DFT results

crystal; symmetry; method; formation enthalpy [eV per atom]
Sc4Ni2ZnGa; R-3m; r²SCAN; -0.50